First-principles data

ZnTi(BO3)2 (P21/c), N on O's site, site 4e at 0.48 0.54 0.76 | r2SCAN with HSE06 band edges | E_ZPL (electron capture, initial charge 0): 2.32 eV | relaxation energy for electron capture in charge state 0: 1.08 eV | ⟨ħω⟩ (e⁻ capture, initial q = 0): 94 meV | classical NMP barrier (e⁻ capture, initial charge state 0): 0.36 eV | peak photon energy emitted if electron capture by the 0 charge state is radiative: 1.25 eV | emission FWHM at room temperature for electron capture in charge state 0: 0.77 eV